DFT results

According to r2SCAN+rVV10, SiMe2(NMe2)2 adsorbed on a free monolayer of WSe2 (coverage 0.66 per nm², intact) has a shortest adsorbate-surface H(ads)···Se(surf) contact (non-bonded) of 2.89 Å and a largest Si-N bond length change upon adsorption of 0.021 Å.